| Formula | Space group | Case | Functional | Result |
|---|---|---|---|---|
| Al2IrRu3Ta2(110) | P4mm, tetragonal | d_slab = 4.3 Å | DFT-r2SCAN | average nearest-neighbor distance 2.574 Å; vertical distance between the film's topmost and bottommost nuclei 2.283 Å; shortest nearest-neighbor distance 2.550 Å |
| CdZn3S4 | R3m | (11-20) surface, 9.6 Å film | DFT-HSE06 | average nearest-neighbor distance 2.328 Å; vertical distance between the film's topmost and bottommost nuclei 8.601 Å; shortest nearest-neighbor distance 2.245 Å |
| LaNiSb(11-20) | P63/mmc, hexagonal | d_slab = 8.7 Å | DFT-r2SCAN | average nearest-neighbor distance 2.654 Å; vertical distance between the film's topmost and bottommost nuclei 7.131 Å; shortest nearest-neighbor distance 2.495 Å |
| Ba2HfSe4(100) | I4/mmm, tetragonal | d_slab = 5.1 Å | DFT-HSE06 | average nearest-neighbor distance 2.757 Å; vertical distance between the film's topmost and bottommost nuclei 3.589 Å; shortest nearest-neighbor distance 2.517 Å |
| Ni7Al | I4/mmm | (100) surface, 7.0 Å film | DFT-r2SCAN | average nearest-neighbor distance 2.415 Å; vertical distance between the film's topmost and bottommost nuclei 5.318 Å; shortest nearest-neighbor distance 2.388 Å |
| Co2PdSi2(100) | P4/mbm, tetragonal | d_slab = 9.9 Å | DFT-r2SCAN | average nearest-neighbor distance 2.333 Å; vertical distance between the film's topmost and bottommost nuclei 8.500 Å; shortest nearest-neighbor distance 2.270 Å |
| Zr6CuAs2 | P-62m | (10-10) surface, 6.4 Å film | DFT-r2SCAN | average nearest-neighbor distance 2.717 Å; vertical distance between the film's topmost and bottommost nuclei 4.768 Å; shortest nearest-neighbor distance 2.642 Å |
| Ca2Cu2Ga(100) | Immm, orthorhombic | d_slab = 4.2 Å | DFT-r2SCAN | average nearest-neighbor distance 2.609 Å; vertical distance between the film's topmost and bottommost nuclei 2.493 Å; shortest nearest-neighbor distance 2.354 Å |
| Co4Cu(10-11) | R-3m, rhombohedral | d_slab = 6.4 Å | DFT-PBEsol | average nearest-neighbor distance 2.359 Å; vertical distance between the film's topmost and bottommost nuclei 5.562 Å; shortest nearest-neighbor distance 2.315 Å |
| Rb4SSe(101) | P4/mmm, tetragonal | d_slab = 4.5 Å | DFT-HSE06 | average nearest-neighbor distance 3.393 Å; vertical distance between the film's topmost and bottommost nuclei 2.313 Å; shortest nearest-neighbor distance 3.363 Å |
| NbV4W5(110) | P4/mmm, tetragonal | d_slab = 6.5 Å | DFT-r2SCAN | average nearest-neighbor distance 2.624 Å; vertical distance between the film's topmost and bottommost nuclei 4.636 Å; shortest nearest-neighbor distance 2.598 Å |
| AsGaInN(110) | Pmc21, orthorhombic | d_slab = 16.4 Å | DFT-r2SCAN | average nearest-neighbor distance 2.116 Å; vertical distance between the film's topmost and bottommost nuclei 15.32 Å; shortest nearest-neighbor distance 1.822 Å |
| 1T-calcium diiodide | - | 2D sheet, 2-layer-thick film | HSE06+D3 | average nearest-neighbor distance 3.145 Å; thickness between the outermost atoms 10.62 Å; mean interlayer distance 7.103 Å |
| ScZr2Au6 | C2/m | (010) surface, 23.0 Å film | DFT-r2SCAN | average nearest-neighbor distance 2.872 Å; vertical distance between the film's topmost and bottommost nuclei 20.57 Å; shortest nearest-neighbor distance 2.852 Å |
| Pd3Rh2 | - | thin (0001)-oriented layer, slab thickness ca. 11 Å, Miller indices {111} in the underlying cubic lattice, Co substitution at the outermost Rh positions | DFT-PBEsol | average nearest-neighbor distance 2.566 Å; thickness between the outermost atoms 8.563 Å; nearest-neighbor distance between a substituted site and the rest of the film 2.529 Å |
| CoGeLaN(100) | P4/nmm, tetragonal | d_slab = 7.6 Å | DFT-r2SCAN | average nearest-neighbor distance 2.133 Å; vertical distance between the film's topmost and bottommost nuclei 6.198 Å; shortest nearest-neighbor distance 1.942 Å |
| V3W2Al | P4/mmm | (110) surface, 8.8 Å film | DFT-r2SCAN | average nearest-neighbor distance 2.535 Å; vertical distance between the film's topmost and bottommost nuclei 7.328 Å; shortest nearest-neighbor distance 2.454 Å |
| CoFeTa4(100) | I422, tetragonal | d_slab = 12.1 Å | DFT-r2SCAN | average nearest-neighbor distance 2.514 Å; vertical distance between the film's topmost and bottommost nuclei 10.58 Å; shortest nearest-neighbor distance 2.403 Å |
| PbS3Sn(010) | Pnma, orthorhombic | d_slab = 3.9 Å | DFT-PBEsol | average nearest-neighbor distance 2.462 Å; vertical distance between the film's topmost and bottommost nuclei 2.990 Å; shortest nearest-neighbor distance 2.375 Å |
| Ba2CdP2 | Cmc21 | (100) surface, 8.9 Å film | DFT-r2SCAN | average nearest-neighbor distance 2.774 Å; vertical distance between the film's topmost and bottommost nuclei 6.902 Å; shortest nearest-neighbor distance 2.529 Å |
| CaCuGaLa(110) | F-43m, cubic | d_slab = 5.1 Å | DFT-r2SCAN | average nearest-neighbor distance 2.825 Å; vertical distance between the film's topmost and bottommost nuclei 3.461 Å; shortest nearest-neighbor distance 2.750 Å |
| Pd2SnY(10-10) | P63/mmc, hexagonal | d_slab = 11.8 Å | DFT-r2SCAN | average nearest-neighbor distance 2.727 Å; vertical distance between the film's topmost and bottommost nuclei 10.20 Å; shortest nearest-neighbor distance 2.638 Å |
| MgHgI2 | R-3m | (11-20) surface, 8.2 Å film | DFT-r2SCAN | average nearest-neighbor distance 2.893 Å; vertical distance between the film's topmost and bottommost nuclei 8.076 Å; shortest nearest-neighbor distance 2.747 Å |
| CuSSc2 | - | thin (110)-oriented layer, thickness t ≈ 10 Å (ordered-cell indices), Lu substitution at the outermost Sc sites | DFT-PBEsol | average nearest-neighbor distance 2.503 Å; thickness between the outermost atoms 9.943 Å; nearest-neighbor distance between a substituted site and the rest of the film 2.574 Å |